Simulation summary

Crystal  Space group  System  Method  Result
TiTaCu2  P2/m  -  HSE06  computed E_gap 0.0 eV
AuAgSn4  P4/mmm  -  HSE06  DOS within ~0.4 eV of E_F 0.407 states/eV per atom
Ni2PtAg3Bi6  R-3  (0001) plane strained biaxially by -0.5%  PBEsol  lowest zone-centre optic mode frequency (negative when imaginary) 54.39 cm-1
Rb2MgCdF6  Fm-3m  -  HSE06  computed smallest direct gap 7.139 eV